DFT results

Within DFT-HSE06, Ca11Si9As16 (P1) is found to have a net magnetic moment of 0.00 μB per atom.

Ca$_{16}$LuBi$_{31}$O$_{64}$ (Cm) was studied in r2SCAN+rVV10, where its volume equals 16.9 Å³ per atom.

Within DFT-r2SCAN, the Zr$_2$V$_3$Si$_4$ (102) surface (P2$_1$/c) is found to have a work function of 4.18 eV.

Within DFT-r2SCAN, Ti$_3$Co$_2$In$_3$ (P$\bar{6}$2m) is found to have a largest atomic moment of 1.28 μB, a magnetisation of 0.00 T and a size of the spin polarisation at Fermi level of 0.00 %.

gamma-TiAl (P4/mmm) was studied in DFT-r2SCAN (remark: the magnetic order is undecided), where its largest atomic moment equals 0.36 μB, its magnetisation equals 0.00 T, its size of the spin polarisation at Fermi level equals 0.00 % and its lead of parallel spins over the best other order equals -1.1 meV per magnetic atom.

NaAlTe$_2$ (I4/mcm) was studied in DFT-r2SCAN, where its formation energy equals -0.82 eV per atom.

Within DFT-r2SCAN, Mg$_2$ScTaO$_6$ (R3) is found to have a calculated band gap of 4.94 eV.

the perovskite cerium scandate (100) surface was studied in DFT-r2SCAN (remark: on (100), next to Ce and O), where its barrier to splitting adsorbed H2 in r2SCAN equals 0.36 eV, its barrier to splitting gaseous H2 in r2SCAN equals 0.174 eV and its transition-state energy for splitting H2 in r2SCAN equals 0.17 eV.

Within DFT-r2SCAN, the LiMgSb (311) surface (F$\bar{4}$3m) is found to have a surface energy of 0.25 J/m².

orthorhombic lutetium tungstate (compare: mixture) was studied in LDA against the same mixture relaxed again, where its energy in LDA above the mixture of its competing phases equals 92 meV per atom.

the BiGa$_7$Nb$_8$O$_{32}$ (010) surface (Cm) was studied in DFT-r2SCAN, where its surface energy equals 1.08 J/m².

the Ag$_2$In$_2$TeSe$_3$ (11$\bar{1}$) surface (C2) was studied in r2SCAN+rVV10, where its surface energy equals 0.43 J/m².